Ni3Cu2Ge (space group Cmmm) | MACE-MPA-0 (machine-learned potential) | G_Hill 65.08 GPa | Young's modulus (Voigt–Reuss–Hill average) 172.4 GPa | ν_VRH 0.324 | speed of sound (longitudinal, polycrystalline) 5.291 km s⁻¹ | vt (polycrystal) 2.698 km s⁻¹ | elastic Debye temperature θD 397.2 K